| Compound | System | Theory | Remark | Result |
|---|---|---|---|---|
| amorphous Si3N4 with 4.3 NH2 and 4.3 NH per nm² | reaction N-H* + MoO2Cl2 → N-MoO2Cl* + HCl at a full inhibitor layer of butanoic acid (bound by nPrCOOH + NH2* → C4H7O2* + NH3; 4.3 per nm²), 1.16 nm² cell | r2SCAN+rVV10 | one patch of a glass that a learned potential made; the slab has a lower form | r‡(H–Cl) for the reacting atoms 1.46 Å; r‡(Mo–N) for the reacting atoms 1.98 Å; r‡(N–H) for the reacting atoms 1.42 Å; r‡(Mo–Cl) for the reacting atoms 3.17 Å |
| HfO2 in the polar orthorhombic Pca2_1 phase | clamped to the polar phase's (001) plane at +1% biaxial strain, in its own lowest orientation | HSE06 on r2SCAN+rVV10 geometries | not checked against measurements | calculated bandgap 6.13 eV |
| Li-Al co-doped wurtzite ZnO with 16.7% Li and 16.7% Al on the cation sites | stress-free, one quasi-random Zn32Li8Al8O48 cell | LDA | not checked against measurements | c-axis longitudinal speed of sound under open-circuit conditions 6.49 km s⁻¹ |
| pseudomorphic Zn on V(110) | 2 monolayers | r2SCAN+rVV10 | the slab's magnetism may be an artefact | work function, φ 4.76 eV; d_min between first-ML atoms and substrate V 2.64 Å; average Bader charge of the first-layer atoms -0.25 e; top-layer spin magnetic moment per atom (Hirshfeld, absolute value) 0.00 Bohr magnetons |